tetragonal Hf2SnPb3O9 (space group P4/mmm), at the lattice parameters of Pb3SnTi2O9 by PBEsol -> calculated minimum direct band gap 2.453 eV